First-principles data

crystal, symmetry, system, theory, trapping energy [eV], level below conduction band [eV], distortion energy [eV], hopping barrier [eV]
Rb2Li14Pb3O14, Immm, self-trapped electron, DFT-r2SCAN, 0.41, 1.57, 1.16, 0.36